Calculated properties

Q: What does r²SCAN+rVV10 give for a neutral Sc atom on Al's site in 2×2-reconstructed AlN(0001) surface with N adatoms and H coverage (A = 1.00 nm² per surface cell)?
A: The mean length of the Sc atom's bonds to the host (in the top atomic layer (a covered site)) is 2.02 Å, the mean length of the Sc atom's bonds to the host (in the top atomic layer (a site that bears an adatom)) is 2.12 Å, the mean Sc–host bond distance with Sc in the 3rd atomic layer is 2.13 Å and the mean length of the Sc atom's bonds to the host (in the fifth atomic layer) is 2.05 Å.